Task: estimate the Hartree-Fock result for zinc telluride [P4₂/mnm, tetragonal] (applied [110]–[001] shear of +1.5%).
Answer: median energy of optical transitions 11.49 eV